First-principles data

We ran HSEsol on the (001) surface plane of monoclinic YWN$_{3}$ (space group C2/c, no. 15) (d$_{slab}$ = 11.6 Å) and found that its electron affinity χ is 3.71 eV.